According to HSE06, hexagonal La₂O₃ (P3̄m1) (+3% biaxial strain in the (0001) plane) has a theoretical E_gap of 4.93 eV. Experimentally, unstrained La2O3 (P-3m1) has a band gap of 5.5 eV.

According to r2SCAN+rVV10, Ge₂Mg₄N₈SiSn (P1) has a theoretical E_gap of 2.88 eV.